Calculated properties

crystal  space group  system  theory  remark  result
O at an interstitial site in amorphous InGaZnO4 formed by cooling at 3 K/ps  -  at a site where it rests at charge 0 as a peroxide ion, with O bonded to Zn at 2.05 Å, In at 2.24 Å, In at 2.26 Å, and O bonded to In at 2.13 Å, In at 2.17 Å  DD-PBE0  a learned potential made the glass; not checked against measurements, and a related check on crystals missed; a single hole may be bound too weakly; one site in one model; includes a lasting rearrangement of the glass  acceptor level (0/-1) below Ec 0.80 eV; double acceptor level (-1/-2) below Ec 1.88 eV; acceptor level (0/-1) above Ev 2.80 eV; double acceptor level (-1/-2) above Ev 1.71 eV
the reaction HCl* → Cl* + H* on Si-terminated C54-TiSi2(111) precovered with 10.3 Cl per nm²  -  1.36 nm² cell  rev-vdW-DF2  this method missed its lab check on clean surfaces' barriers; the layer has a lower arrangement that the search missed; the surface itself rearranges; counts from the reactant's rearranged layer; may include a further rebuilding of the surface; the saddle is mainly another motion than the bond's breaking  apparent activation energy relative to the gas-phase reactant 0.50 eV; coverage-induced shift of the transition-state energy from its clean-surface value, both relative to the gas phase 0.64 eV
gas-phase reaction CH3CH2SH + cyclo[NHSiH2NHSiH2] → CH3CH2SSiH2NHSiH2NH2  -  second reactant: a molecular model of a silazane ring of two Si; surface modeled: silicon nitride  transition-state theory with Eckart tunneling on PBE0-D3(BJ)//ωB97X-D3(BJ)  not checked against measurements; a structure keeps a stray imaginary mode  log₁₀[k∞(100 °C)/(cm³ molec⁻¹ s⁻¹)] -24.7; log₁₀[k∞(200 °C)/(cm³ molec⁻¹ s⁻¹)] -22.8; log₁₀[k∞(300 °C)/(cm³ molec⁻¹ s⁻¹)] -21.5; log₁₀[k∞(400 °C)/(cm³ molec⁻¹ s⁻¹)] -20.6
the coincidence interface of Ru(0001) with two sheets of graphene  -  matched at 13:16 surface cells, rotated by 13.9°, graphene strained by -1% and -1%  r2SCAN  this method missed its lab check; an idealized interface; a lower structure may exist  work of adhesion, Wad 0.11 J/m2
EtOH adsorbed on TiN(111), with a full layer of O in the places of the next N  -  coverage 1.08 per nm², intact  r2SCAN+rVV10  an idealized termination  slab deformation energy 0.68 eV; adsorbate deformation energy 0.05 eV; interaction energy between the deformed adsorbate and the deformed surface -1.27 eV; nonlocal dispersion contribution to the adsorption energy -0.24 eV
initially bare GaN(10-10) surface at HCl coverage of 4.1 nm⁻²  -  reaction HCl(g) → HCl(surface, split or whole), 0.99 nm² cell  HSE06//r2SCAN+rVV10  not checked against measurements  mean ΔE_rxn from zero up to this coverage -3.01 eV; average reaction energy from 3.0 per nm² to this coverage -3.07 eV
attack of H3PO4(aq) that breaks the Si–N bond of Si(OH)3-NH2 (a cluster representing silicon nitride)  -  4 further explicit waters, etchant at 1 mol/L, associative path  ωB97M-V/SMD//B3LYP-D4  this method missed its lab check; ωB97M-V's Si-N barriers are far below those from measured etch rates  contribution of the gas-phase electronic energy to Δ‡G at T = 25 °C -0.5 kJ mol⁻¹; continuum solvation contribution to ΔG‡ at 25 °C 37.4 kJ mol⁻¹; ZPE correction to the activation free energy at 25 °C -12.3 kJ mol⁻¹; ΔH‡_thermal (25 °C, excl. ZPE) 2.3 kJ mol⁻¹; entropy term (-TΔS) of the free energy barrier at 25 °C -5.5 kJ mol⁻¹
elementary step RuCl2(CO)3* → RuCl2(CO)2* + CO* on the Ru/Si-terminated (110) surface of RuSi in the CsCl structure type  -  -  rev-vdW-DF2  this method puts whole depositions too far uphill  surface reaction energy ΔE, each adsorbate in its own cell -0.83 eV
F interstitial in amorphous In-Ga-Zn-O (In:Ga:Zn = 2:2:1)  -  at a site where it rests at charge -1 as a fluoride ion, with F bonded to Zn at 2.09 Å, In at 2.27 Å, In at 2.32 Å, Fermi level at the conduction band minimum, against ½F2  HSE06  a learned potential made the glass; not checked against measurements; one site in one model  formation energy in charge state -1 -3.31 eV
tetragonal (P42/nmc) Hf0.5Zr0.5O2 with Y on 12.5% of the cation sites, Ti on 6.25% of the cation sites and compensating vacancies on 3.12% of the O sites  -  stress-free, one quasi-random Hf13Zr13Y4Ti2O62 cell  HSE06  not checked against measurements; the tetragonal cell is distorted, and is tetragonal only on average  shortest pseudocubic lattice parameter 5.099 Å; second-longest pseudocubic lattice parameter 5.115 Å; longest pseudocubic lattice parameter 5.190 Å
gaseous SnH2(tBu)⁻  -  anion of: (tert-butyl)dihydridotin  ωB97M-V//ωB97X-D3(BJ)  -  ground-state spin multiplicity (2S + 1) 1
ZrO2 in the tetragonal P42/nmc phase with 3.12% cerium substitution on the cation sublattice  -  stress-free, one quasi-random Zr31CeO64 cell  LDA  -  shortest pseudocubic lattice parameter 5.042 Å; second-longest pseudocubic lattice parameter 5.042 Å; longest pseudocubic lattice parameter 5.118 Å
rhombohedral diantimony tritelluride  R-3m, No. 166  substitutional oxygen impurity at the tellurium site, on the 6c site with 3 Sb neighbours at a mean 3.00 Å  HSE06  a lower state may be missing; this method missed its lab check  only stable charge state 0.00 e
vanadium- and nitrogen-doped TiO2 anatase (2 V in place of titanium and 2 N in place of oxygen in 8 formula units)  -  lowest arrangement found, stress-free, space group P21  DD-PBE0 on r2SCAN+rVV10 geometries  not checked against measurements  calculated band-gap energy 2.3 eV
amorphous 1:1:2 indium-gallium-zinc oxide  -  O atom (bonded to 1 In, 1 Ga and 1 Zn; 3.25 Å from the defect) at an O vacancy (charge 0; the missing O was bonded to 1 In and 2 Ga; nearest metals Ga at 1.5 Å, Ga at 1.6 Å, In at 2.3 Å, Zn at 3.1 Å and Ga at 3.4 Å)  r2SCAN  such values missed their lab check; a learned potential made the glass  ¹⁷O quadrupole coupling constant (C_Q) 5.57 MHz; asymmetry parameter of the nuclear quadrupole interaction 0.23
α-cristobalite SiO2(101) with 4.9 single silanols per nm²  -  C atom (in C4H9AlO; bonded to H, O and 2 C) of the adsorbed product of the step O-AlMe(OiPr)* + H → O-Al(OiPr)(CH2)* + H2 (earlier: AlMe2(OiPr) monomer binds at O-H and loses Me as CH4), coverage 0.61 per nm²  PBEsol ΔSCF on r2SCAN+rVV10 geometries  not checked against measurements; the product may have lower forms  C 1s core-level shift with respect to C bound to H, O and 2 C in gas-phase dimethylaluminum isopropoxide -0.16 eV
the Σ5 (210)[001] symmetric tilt grain boundary in rutile SnO2  -  -  r2SCAN  may depend on the cell's size  nearest-neighbor O-O distance 2.55 Å; minimum interatomic distance between O and Sn 2.00 Å; nearest-neighbor Sn-Sn distance 3.20 Å
amorphous In-Zn oxide (In:Zn = 1:2)  -  O atom (bonded to 1 In and 3 Zn; 3.09 Å from the defect) at an O vacancy holding one H (charge -1; as H on metal; the missing O was bonded to 2 In and 2 Zn; nearest metals Zn at 1.9 Å, Zn at 2.0 Å, In at 2.2 Å, In at 2.4 Å and Zn at 3.3 Å)  HSE06 on r2SCAN geometries  such values missed their lab check; a learned potential made the glass; it may ionize in a larger cell; metals trap two of the electrons, and in HSE06 such forms are almost never as stable as charge +1  ¹⁷O quadrupole coupling constant (C_Q) 1.71 MHz
4H-carborundum  P63mc, No. 186  substitutional copper impurity at the carbon site, on the 2a site with 4 Si neighbours at a mean 1.89 Å  r2SCAN  -  shortest Cu–Si separation, defect charge -2 2.04 Å; copper displacement from the lattice site in the -2 charge state 0.05 Å
CsCl-type NiAl(110) / Si-terminated fluorite CoSi2(111) junction  -  listed from the bottom up, strained by up to 2.8%, each crystal's close-packed rows turned from the last one's by 9°  PBEsol + Landauer transport  the same calculation in r2SCAN missed its lab check on sharp joins of pure metals; an idealized interface  specific resistance (resistance × area) 2.53 fΩ m²; ⟨R⟩ for electrons incident from the bottom NiAl 73.2 %; average electron reflection probability on incidence from the upper CoSi2 67.1 %; G/A (Landauer) 0.2771 ×10¹⁵ S/m²
GaEt3 adsorbed on hydroxylated bixbyite Y2O3(111), with 3.1 bridging OH per nm²  -  coverage 0.52 per nm², intact  HSE06-D3//r2SCAN+rVV10  not checked against measurements  adsorption energy E_ads (negative = exothermic) -2.25 eV
Pca2_1 ZrO2 (100) slab in vacuum (6 cation layers)  -  polar axis c, at +3% biaxial strain, bare  PBEsol on r2SCAN+rVV10 geometries  not checked against measurements  total energy of the uncleaved crystal at matching strain relative to that of undeformed monoclinic bulk (space group P21/c) 143.3 meV per cation
gallium monophosphide  F-43m, No. 216  slip by 1/2[1-10] on (111), in the shuffle set, with 2×10²⁰ free electrons per cm³  LDA on r2SCAN geometries  not checked against measurements  unstable stacking energy, atoms relaxed laterally as well as along the fault normal 1241 mJ/m²
bare Mo(110) surface  -  surface Mo atom (bonded to H and 10 Mo, and to C of the adsorbate; level with the adsorbate-free surface's top heavy atom; one of 4 alike) beside intact adsorbed HfCp2Me2, coverage 0.89 per nm²  r2SCAN ΔSCF on r2SCAN+rVV10 geometries  its lab check passed, but had no case like this; partly dissociated, with a bond stretched by over 18%; at best metastable, as a reacted form is lower  molybdenum 3d5/2 electron binding energy below the Fermi level after calibration against a single experimental peak 227.74 eV; binding energy offset of the molybdenum 3d5/2 photoemission peak from the substrate's own peak -0.16 eV; initial-state Mo 3d5/2 chemical shift referenced to the substrate signal -0.05 eV; core-hole screening contribution to the Mo 3d5/2 BE shift relative to the substrate signal -0.11 eV
the gas-phase reaction Ag(acac) → Ag + acac  -  acac: acetylacetonato  a collision-limit estimate on r2SCAN-D4//PBE0-D3(BJ)  not checked against measurements  log10 of an upper bound on the high-pressure rate constant in s⁻¹ at 200 °C -8.1; log10 of an upper bound on the high-pressure rate constant in s⁻¹ at 300 °C -3.7; log10 of an upper bound on the high-pressure rate constant in s⁻¹ at 400 °C -0.6
gaseous Ga(CH2tBu)Cl  -  name: chloro(neopentyl)gallium  ωB97M-V//ωB97X-D3(BJ)  not checked against measurements  adiabatic electron affinity (EA_a) 1.93 eV
β-Si3N4(0001) with 6.0 × 10¹⁴ cm⁻² OH and 6.0 × 10¹⁴ cm⁻² NH  -  dicarbonyl(methylcyclopentadienyl)(nitrosyl)molybdenum adsorbed, 1.50 nm² cell  transition-state theory on HSE06-D3(BJ)//r2SCAN+rVV10  not checked against measurements; the slab has a lower form  activation energy for molecular desorption from the Arrhenius equation at 250 °C 0.71 eV; log10 of the rate coefficient for molecular desorption in s⁻¹ at 150 °C 9.4; log10 of the rate coefficient for molecular desorption in s⁻¹ at 250 °C 11.0; log10 of the rate coefficient for molecular desorption in s⁻¹ at 350 °C 12.1; log10 of the rate coefficient for molecular desorption in s⁻¹ at 450 °C 12.8
amorphous ternary oxide containing indium and zinc in a mole ratio of 5 to 1  -  In atom (bonded to 5 O; 3.77 Å from the defect) at an O vacancy (charge +2; the missing O was bonded to 4 In and 1 Zn; nearest metals Zn at 2.2 Å, In at 2.5 Å, In at 2.6 Å, In at 2.7 Å and In at 2.8 Å)  LAK on r2SCAN geometries  such values missed their lab check, which had only other elements; a learned potential made the glass  ¹¹⁵In C_Q -305 MHz
Σ13 (510)[001] symmetric tilt grain boundary in fluorite CoSi2  -  -  r2SCAN  not checked against measurements  interfacial energy of the grain boundary 1.25 J/m2; ΔV/A 0.19 Å
Si0.5Ge0.5(100) 2×1 with a single Cl bonded to each dimer atom  -  etch step Cl2(g) → Cl (held as an anion, near the surface but with no covalent bond to it) + Cl (on the site's own Si and its neighbour Ge), with the surface's Si-Ge (the named bond) parted (the first reaction of Cl2 near the Si-Ge dimer bond of (*Ge)(*GeCl)(*Si)SiCl), 1.22 nm² cell  rev-vdW-DF2//r2SCAN+rVV10  not checked against measurements; one random arrangement of the alloy  reactant adsorption energy before reaction (negative means binding) -0.19 eV; ΔE_rxn (separated reactants → product) -0.27 eV
GaAs (F-43m) at a substitutional Sn doping level of 3.4×10²⁰ cm⁻³ (Ga-site dopant fraction x = 1.56%)  -  periodic array of neutral dopants, at the undoped r2SCAN lattice, no spin-orbit coupling  r2SCAN  not checked against measurements  number of free electrons donated by each dopant atom 1
the reaction CH2NH2* → CHNH2* + H* on Al/Rh-terminated RhAl(110)  -  -  RPBE//rev-vdW-DF2  -  barrier height from the adsorbed reactant to the transition state 0.72 eV